Calculated properties

Within PBEsol, Pb3Hf2ZrO9 [P3m1] is found to have a conduction-band effective mass of 0.35 m_0.
Within r2SCAN, LaYAl<sub>2</sub> intermetallic [Amm2] is found to have an average DOS within approximately ±0.2 eV of the Fermi level of 0.747 states/eV per atom, a mean magnitude of the group velocity on the Fermi surface of 2.443 10⁵ m/s, a ħω_p (directional average) of 2.218 eV and a direction-averaged ρλ of 28.34 10⁻¹⁶ Ω m².
LuGeNO<sub>2</sub> [Imma] (on the lattice of LaGeNO2) was studied in MACE-MPA-0+D3(BJ) (machine-learned potential) (remark: without LO-TO splitting), where its highest optical phonon frequency at Γ equals 598 cm⁻¹.
Within r2SCAN+D3(BJ)-ATM+SOC, TiHfCSb [P-6m2] is found to have a computed band-gap energy of 0.00 eV.
TaW<sub>5</sub>Mo<sub>2</sub> intermetallic [I4/mmm] was studied in HSE06 (remark: without LO-TO splitting), where its highest optical phonon frequency at Γ equals 271 cm⁻¹.
magnesium zinc cadmium sulfide (Mg<sub>2</sub>Zn<sub>2</sub>CdS<sub>5</sub>) [Cm] was studied in MGGAC, where its conduction-band effective mass equals 0.26 m_0.
Within PBEsol, GaAsS3Se [P1] is found to have a compression modulus of 20 GPa.
Within PBEsol, ZnAlBiTe [R3m] (remark: doubtful: the gap is so narrow that the bands may be inverted) is found to have a conduction-band effective mass of 0.02 m_0.
Within optB88-vdW, SrMgZnGa<sub>2</sub> intermetallic [I-4m2] (at 2 GPa) is found to have a cell volume per atom of 21.3 Å³/atom.
Within revTPSS, silver cadmium iridium hydride (AgCdIrH<sub>6</sub>) [F-43m] is found to have a cell volume per atom of 9.0 Å³/atom.
Within PET-OMat-S (machine-learned potential), RbHS [R3m] (at 3 GPa) is found to have a cell volume per atom of 22.7 Å³/atom.
Within PBEsol, Al<sub>3</sub>BP<sub>3</sub>Sb [P3m1] is found to have a compression modulus of 79 GPa.
Within optB88-vdW, FeCo<sub>2</sub>Pt intermetallic [P4/mmm] is found to have a magnetic moment of 1.60 Bohr magnetons per atom.
Within r2SCAN50, half-Heusler IrNbGe (-1.5% uniaxial strain along [111]) is found to have a computed smallest direct gap of 4.401 eV.
Within HSE06, titanium niobium aluminum carbide (TiNb<sub>4</sub>AlC<sub>2</sub>) [P-6m2] is found to have a cell volume per atom of 14.7 Å³/atom.
Within HSE06, Mo<sub>3</sub>Ge<sub>2</sub>Si<sub>4</sub> [C222] is found to have a computed smallest direct gap of 0.975 eV.